Ni2Al3 [P-3m1], Re on Al's site, the lowest of the inequivalent sites by PBEsol on r2SCAN geometries (remark: not checked against measurements) → solution energy (against bulk Re and bulk Al) 2.59 eV